short-circuited metal-insulator-metal stack (metal: Al(111), insulator: wurtzite Al0.67Sc0.33N(0001)), 8 cation planes thick, ordered alloy with zigzag chains of the rarer cation, fcc Al strained to fit the film, abrupt single-domain model, polarized from bottom to top, with one N vacancy in the layer of cation plane 6 from the bottom, one per 55 Å², neutral cell by r²SCAN+rVV10 (remark: not checked against measurements; an electrode reconstructed) → relaxed vacancy–Sc nearest-neighbor distance 2.09 Å, relaxed vacancy–N nearest-neighbor distance 2.94 Å, relaxed vacancy–Al nearest-neighbor distance 1.90 Å